We ran PBEsol on HSE06 geometries on Ca replacing Ga in wurtzite gallium mononitride (P6_3mc) (charge 0, spin 1/2, about Cs symmetry, nucleus: Ca with 4 N at 2.20 to 2.26 Å, part of the defect, 2.26 Å from the atom with the most spin) and found that its quadrupole coupling constant e²qQ/h of ⁴³Ca is -1.65 MHz and its N↑ − N↓ in the atom's Voronoi cell is 0.031 electrons.
We ran PBEsol on HSE06 geometries on Cl replacing O complexed with Ca replacing Ga in monoclinic gallia (charge +1, spin 1/2, on the O site with 3 Ga at a mean 1.91 Å and the Ga site with 6 O at a mean 2.00 Å, about C1 symmetry, nucleus: Ca with 5 O at 2.11 to 2.36 Å and 1 Cl at 2.55 Å, part of the defect, 2.36 Å from the atom with the most spin) (remark: the sign means little, as η is near 1) and found that its quadrupole coupling constant e²qQ/h of ⁴³Ca is -3.84 MHz.
We ran DD-PBE0 on HSE06 geometries on Ca on Sn's site in rutile SnO2 (P42/mnm) (charge -1, spin 1/2, about Cs symmetry, nucleus: Ca with 6 O at 2.19 to 2.37 Å, part of the defect, 2.37 Å from the atom with the most spin) and found that its quadrupole coupling constant e²qQ/h of ⁴³Ca is -3.67 MHz and its N↑ − N↓ in the atom's Voronoi cell is -0.003 electrons.